Task: estimate the r2SCAN result for La$_3$Cu$_3$Sb$_4$ (space group I-43d).
Answer: compression modulus 74 GPa

Q: What does r2SCAN give for Ag$_5$SbO$_4$ (space group C2/m)?
A: The compression modulus is 104 GPa.